Calculated properties

hybrid DFT (HSE06) run on AsSe2 (C2, No. 5) finished: high-frequency dielectric constant = 9.17, refractive index = 3.03, birefringence = 0.845, normal-incidence reflectivity from ε_∞ = 0.253, electronic polarisability = 13.9 Å³ per formula unit
DFT (r2SCAN) run on Mg2SiO4 (Fd-3m) finished: high-frequency dielectric constant = 2.90, ε_ionic = 4.64, refractive index = 1.70, birefringence = 0.000, normal-incidence reflectivity from ε_∞ = 0.068, electronic polarisability = 6.06 Å³ per formula unit; vs measured: Mg2SiO4 (forsterite, Pnma): refractive index = 1.63 (at 589 nm, single listed value), size of the birefringence = 0.035 (at 589 nm)
hybrid DFT (HSE06) run on V2O5 (Pnma) finished: high-frequency dielectric constant = 3.70, refractive index = 1.92, birefringence = 0.275, normal-incidence reflectivity from ε_∞ = 0.100, electronic polarisability = 11.4 Å³ per formula unit; vs measured: V2O5 (Pmmn): electronic permittivity = 4, refractive index = 2.42
DFT (r2SCAN) run on Ca10V3O12(PO4)3F2 (P-6) finished: high-frequency dielectric constant = 3.06, ε_ionic = 7.12, refractive index = 1.75, birefringence = 0.008, normal-incidence reflectivity from ε_∞ = 0.074, electronic polarisability = 53.1 Å³ per formula unit
hybrid DFT (HSE06) run on Ca3Gd4O9 (calcium gadolinium oxide) (R3, No. 146) finished: high-frequency dielectric constant = 3.57, refractive index = 1.89, birefringence = 0.005, normal-incidence reflectivity from ε_∞ = 0.095, electronic polarisability = 27.6 Å³ per formula unit
r²SCAN and r²SCAN+rVV10 run on AgInAl4Se8 (silver indium aluminum selenide) (C2, No. 5) finished: high-frequency dielectric constant = 6.01, ε_ionic = 2.82, refractive index = 2.45, birefringence = 0.027, normal-incidence reflectivity from ε_∞ = 0.177, electronic polarisability = 52.7 Å³ per formula unit
hybrid DFT (HSE06) run on MgV4O8 (magnesium vanadium oxide) (C2, No. 5) finished: high-frequency dielectric constant = 4.70, refractive index = 2.17, birefringence = 0.101, normal-incidence reflectivity from ε_∞ = 0.136, electronic polarisability = 19.2 Å³ per formula unit
hybrid DFT (HSE06) run on Ba3SrCa2Te6 (barium strontium calcium telluride) (C2/m, No. 12) finished: high-frequency dielectric constant = 5.52, refractive index = 2.35, birefringence = 0.014, normal-incidence reflectivity from ε_∞ = 0.162, electronic polarisability = 65.8 Å³ per formula unit
DFT (r2SCAN) run on Na3ScCl6 (sodium scandium chloride) (P21/c, No. 14) finished: high-frequency dielectric constant = 2.79, ε_ionic = 7.24, refractive index = 1.67, birefringence = 0.012, normal-incidence reflectivity from ε_∞ = 0.063, electronic polarisability = 21.0 Å³ per formula unit
hybrid DFT (HSE06) run on calcite-type vanadium(III) borate finished: high-frequency dielectric constant = 4.05, refractive index = 2.01, birefringence = 0.087, normal-incidence reflectivity from ε_∞ = 0.113, electronic polarisability = 5.41 Å³ per formula unit
r²SCAN and r²SCAN+rVV10 run on BeCdSn2As4 (I-42m) finished: high-frequency dielectric constant = 13.7, ε_ionic = 2.23, refractive index = 3.70, birefringence = 0.027, normal-incidence reflectivity from ε_∞ = 0.330, electronic polarisability = 38.2 Å³ per formula unit
hybrid DFT (HSE06) run on Li3Y(BO3)2 (P21/c, No. 14) finished: high-frequency dielectric constant = 2.71, refractive index = 1.64, birefringence = 0.064, normal-incidence reflectivity from ε_∞ = 0.059, electronic polarisability = 10.6 Å³ per formula unit
DFT (r2SCAN) run on Sr2Pt3O8 (strontium platinum oxide) (C2/m, No. 12) finished: high-frequency dielectric constant = 5.14, ε_ionic = 3.80, refractive index = 2.27, birefringence = 0.505, normal-incidence reflectivity from ε_∞ = 0.150, electronic polarisability = 25.5 Å³ per formula unit
hybrid DFT (HSE06) run on CdInAsS (R3m) finished: high-frequency dielectric constant = 7.85, refractive index = 2.80, birefringence = 0.175, normal-incidence reflectivity from ε_∞ = 0.225, electronic polarisability = 17.7 Å³ per formula unit
hybrid DFT (HSE06) run on Tl3VO4 (thallium(I) orthovanadate) (Imm2, No. 44) finished: high-frequency dielectric constant = 4.95, refractive index = 2.23, birefringence = 0.093, normal-incidence reflectivity from ε_∞ = 0.144, electronic polarisability = 21.4 Å³ per formula unit
hybrid DFT (HSE06) run on BaS3 (barium trisulfide) (P-421m, No. 113) finished: high-frequency dielectric constant = 5.30, refractive index = 2.30, birefringence = 0.145, normal-incidence reflectivity from ε_∞ = 0.156, electronic polarisability = 13.8 Å³ per formula unit
DFT (r2SCAN) run on NASICON-type silver titanium phosphate finished: high-frequency dielectric constant = 3.81, ε_ionic = 11.7, refractive index = 1.95, birefringence = 0.073, normal-incidence reflectivity from ε_∞ = 0.104, electronic polarisability = 26.8 Å³ per formula unit
hybrid DFT (HSE06) run on K3Al2As3 (potassium aluminum arsenide) (P21/m, No. 11) finished: high-frequency dielectric constant = 5.96, refractive index = 2.44, birefringence = 0.368, normal-incidence reflectivity from ε_∞ = 0.175, electronic polarisability = 32.4 Å³ per formula unit
r²SCAN and PBEsol+U run on InCr5S8 (C2/m) (remark: has imaginary modes) finished: high-frequency dielectric constant = 12.3, refractive index = 3.51, birefringence = 0.280, normal-incidence reflectivity from ε_∞ = 0.310, electronic polarisability = 48.7 Å³ per formula unit, highest polar LO phonon frequency = 387 cm⁻¹
DFT (r2SCAN) run on monoclinic Cu2SiS3 finished: high-frequency dielectric constant = 7.90, ε_ionic = 1.83, refractive index = 2.81, birefringence = 0.080, normal-incidence reflectivity from ε_∞ = 0.226, electronic polarisability = 17.4 Å³ per formula unit
DFT (r2SCAN) run on SbO(SO4) (P-1, No. 2) finished: high-frequency dielectric constant = 3.85, ε_ionic = 17.3, refractive index = 1.96, birefringence = 0.464, normal-incidence reflectivity from ε_∞ = 0.105, electronic polarisability = 11.2 Å³ per formula unit
hybrid DFT (HSE06) run on WF5 (C2/c) finished: high-frequency dielectric constant = 2.46, refractive index = 1.57, birefringence = 0.084, normal-incidence reflectivity from ε_∞ = 0.049, electronic polarisability = 6.15 Å³ per formula unit
hybrid DFT (HSE06) run on Pt2ZrO6 (platinum zirconium oxide) (P-31m, No. 162) finished: high-frequency dielectric constant = 6.20, refractive index = 2.49, birefringence = 0.288, normal-incidence reflectivity from ε_∞ = 0.182, electronic polarisability = 15.7 Å³ per formula unit
hybrid DFT (HSE06) run on monoclinic silicon diphosphate (P21/c, No. 14) finished: high-frequency dielectric constant = 2.58, refractive index = 1.60, birefringence = 0.006, normal-incidence reflectivity from ε_∞ = 0.054, electronic polarisability = 8.95 Å³ per formula unit
DFT (r2SCAN) run on Sr6Ta2O11 (strontium tantalum oxide) (P1, No. 1) finished: high-frequency dielectric constant = 3.62, ε_ionic = 11.4, refractive index = 1.90, birefringence = 0.021, normal-incidence reflectivity from ε_∞ = 0.097, electronic polarisability = 32.7 Å³ per formula unit
r²SCAN+U and HSE06 run on ScTi2O5 (scandium titanium oxide) (Cc, No. 9) finished: high-frequency dielectric constant = 5.29, ε_ionic = 17.0, refractive index = 2.30, birefringence = 0.135, normal-incidence reflectivity from ε_∞ = 0.155, electronic polarisability = 12.7 Å³ per formula unit
DFT (r2SCAN) run on SrGa2As2 (strontium gallium arsenide) (P2/m, No. 10) finished: high-frequency dielectric constant = 11.6, ε_ionic = 5.85, refractive index = 3.40, birefringence = 0.134, normal-incidence reflectivity from ε_∞ = 0.298, electronic polarisability = 22.7 Å³ per formula unit
DFT (r2SCAN) run on davanite (K2TiSi6O15) finished: high-frequency dielectric constant = 2.70, ε_ionic = 5.16, refractive index = 1.64, birefringence = 0.049, normal-incidence reflectivity from ε_∞ = 0.059, electronic polarisability = 27.5 Å³ per formula unit; vs measured: refractive index = 1.623 (davanite, at 589 nm, least principal value)
DFT (r2SCAN) run on NH4CsF2 (Pnma, No. 62) finished: high-frequency dielectric constant = 2.13, ε_ionic = 5.49, refractive index = 1.46, birefringence = 0.020, normal-incidence reflectivity from ε_∞ = 0.035, electronic polarisability = 6.63 Å³ per formula unit
DFT (r2SCAN) run on LaF3 (lanthanum(III) fluoride) (Pmmn, No. 59) finished: high-frequency dielectric constant = 2.98, ε_ionic = 17.9, refractive index = 1.72, birefringence = 0.039, normal-incidence reflectivity from ε_∞ = 0.071, electronic polarisability = 4.80 Å³ per formula unit; vs measured: LaF3 (tysonite, P-3c1): refractive index = 1.6 (single crystal)
hybrid DFT (HSE06) run on Na2Se2O7 (P-1) finished: high-frequency dielectric constant = 2.49, refractive index = 1.58, birefringence = 0.071, normal-incidence reflectivity from ε_∞ = 0.050, electronic polarisability = 12.2 Å³ per formula unit
r²SCAN and r²SCAN+rVV10 run on Ba2GeSe2S2 (P21/m, No. 11) finished: high-frequency dielectric constant = 5.04, ε_ionic = 6.31, refractive index = 2.25, birefringence = 0.064, normal-incidence reflectivity from ε_∞ = 0.147, electronic polarisability = 27.8 Å³ per formula unit